First-principles data

Compound  System  Method  Quadrupole coupling eQVzz/h of ¹⁷O [MHz]  Net spin on the atom (in its Voronoi cell) [electrons]
baddeleyite-type HfO2  lutetium–zirconium complex (LuHf–ZrHf), charge +1, spin 1, about C1 symmetry, nucleus: O with 2 Hf at 2.11 to 2.27 Å and 1 Lu at 2.25 Å, with the most spin  r²SCAN on HSE06 geometries  -10.8  0.653